DFT results

TiSe (Pnma), +1.6% uniaxial strain along [001] | HSE06 | DOS within ~0.2 eV of E_F: 0.263 states/eV per atom
Cr5Ir (P4/mmm), -1.5% biaxial strain in the (001) plane | OFR2 (remark: doubtful) | DOS within ~0.2 eV of E_F: 0.805 states/eV per atom | spin polarization near the Fermi level: 17.67 % | maximum atom-resolved spin moment: 1.214 μB
Hg2Al3 (P-3m1) | HSE06 | DOS within ~0.2 eV of E_F: 0.350 states/eV per atom
ZrTi2V6 (C2/m) | SOGGA11 | DOS within ~0.2 eV of E_F: 1.879 states/eV per atom
Zr2SiGe3 (C2), on the lattice of Ti2SiGe3 | LDA | DOS within ~0.2 eV of E_F: 0.299 states/eV per atom
AgZrPd2 (P63/mmc) | r2SCAN | DOS within ~0.2 eV of E_F: 0.467 states/eV per atom | modulus of rigidity (Hill average): 34.90 GPa | E_Hill: 97.09 GPa | C11: 206.8 GPa | C12: 133.2 GPa | C13: 109.2 GPa
Y4Au3Zn (P4/mmm), -3% biaxial strain in the (001) plane, other dimensions held | SCAN+rVV10 | DOS within ~0.2 eV of E_F: 0.505 states/eV per atom
NbCoGa (P-62m) | r2SCAN | DOS within ~0.2 eV of E_F: 0.516 states/eV per atom
beta-MoGe2 (I4/mmm), -2.4% biaxial strain in the (100) plane | r2SCAN | DOS within ~0.2 eV of E_F: 0.141 states/eV per atom | strain-induced change in total energy: 23.16 meV/atom | average in-plane stress (tensile positive): -10.50 GPa
BaMg2LaFe (P4/mmm) | r2SCAN | DOS within ~0.2 eV of E_F: 0.843 states/eV per atom
CoNi6Sb (P4/mmm) | r2SCAN | DOS within ~0.2 eV of E_F: 0.922 states/eV per atom | spin polarization near the Fermi level: -65.25 % | maximum atom-resolved spin moment: 2.082 μB
RuCoAg2Al6 (P3m1), -1.2% biaxial strain in the (10-10) plane | OFR2 | DOS within ~0.2 eV of E_F: 0.352 states/eV per atom
NiMo5 (Cmmm) | r²SCAN+rVV10 | DOS within ~0.2 eV of E_F: 1.171 states/eV per atom
NbNi2Cu3Al2 (P3m1) | MS2 | DOS within ~0.2 eV of E_F: 0.503 states/eV per atom
CoPt (P-3m1) | TASK | DOS within ~0.2 eV of E_F: 0.646 states/eV per atom | mean magnitude of the group velocity on the Fermi surface: 5.224 10⁵ m/s | spin polarization near the Fermi level: -47.62 % | maximum atom-resolved spin moment: 2.087 μB [experiment: CoPt (CuAuI type, P4/mmm): ordered moment = 1.6 μB (for Co, atomically ordered)]
YbRuIn2 (Cmcm) | rMS-RPBEl | DOS within ~0.2 eV of E_F: 0.372 states/eV per atom